Simulation summary

1. Nb$_2$Ti$_2$C$_3$ (R3m, rhombohedral): hybrid DFT (HSE06) (remark: doubtful: it includes the strain energy of another functional's geometry) formation enthalpy -0.78 eV per atom
2. Pb$_2$ZrNbO$_6$ (R3m, rhombohedral): hybrid DFT (HSE06) formation enthalpy -2.21 eV per atom
3. La2CuBiS5 (Ima2): DFT (LDA) (remark: doubtful: it includes the strain energy of another functional's geometry) formation enthalpy -1.47 eV per atom
4. Mg3ZnO2S2 (C2): DFT (r2SCAN) formation enthalpy -1.95 eV per atom
5. CuAgIn (Cc, monoclinic): MS0 formation enthalpy -0.01 eV per atom
6. ordered Cd$_{0.2}$Hg$_{0.8}$Se (Imm2, orthorhombic): DFT (PBEsol) formation enthalpy -0.28 eV per atom
7. ZrNbMoCu (F$\bar{4}$3m, cubic): MACE-MPA-0 (machine-learned potential) formation enthalpy 0.02 eV per atom
8. ordered Cd$_{0.75}$Hg$_{0.25}$S$_{0.5}$Se$_{0.5}$ (R3m, rhombohedral): DFT (PBEsol) formation enthalpy -0.50 eV per atom